DFT results

crystal & system & method & remark & result \\
\hline
Zn substituting for Sc at the Σ5 (310)[001] symmetric tilt grain boundary in L12 Al3Sc & substituting for Sc 2.4 Å from the boundary plane, one solute atom per 1.06 nm² & r²SCAN & not checked against measurements & segregation energy from a substitutional site in bulk Al3Sc (negative if bound) -0.66 eV \\
substitutional P on Sc sites at the Al3Sc(111)/TiN(111) interface (N-terminated TiN) & one solute atom per 0.87 nm², matched at 1:4 surface cells, rotated by 0°, TiN strained by -3.4% and -3.4% & GGA-PBEsol & not checked against measurements; an idealized interface, with no sites tried inside the TiN & segregation energy from a substitutional site in bulk Al3Sc (negative if bound) (most stable site) -0.77 eV \\
substitutional Ti_Sc at the coincidence boundary between Al3Sc (111) and two graphene sheets & one solute atom per 0.87 nm², matched at 3:16 surface cells, rotated by 30°, graphene strained by 1.8% and 1.8% & r²SCAN+rVV10 & not checked against measurements; an idealized interface, with no sites tried inside the graphene & segregation energy from a substitutional site in bulk Al3Sc (negative if bound) (most stable site) -0.24 eV \\